HSE06 hybrid DFT gives MnFeAgAl3 (I4/mmm) (remark: doubtful) an energy of mixing from Fe2AgAl3 and Mn2AgAl3 in the P4/mmm structure of -52.28 meV/atom.